Simulation summary

[LDA] Al0.67Sc0.33N, layered hexagonal, buckling suppressed by constraint, Y dopant on 16.7% of cation sites, fully relaxed Al24Sc16Y8N48 supercell, one special quasi-random structure (remark: not checked against measurements): energy relative to the wurtzite phase = 54.0 meV per formula unit
[PBEsol] zb-ZnO:Cd with Cd on 16.7% of cation sites, fully relaxed Zn40Cd8O48 supercell, one special quasi-random structure (remark: not checked against measurements): energy relative to the wurtzite phase = 14.8 meV per formula unit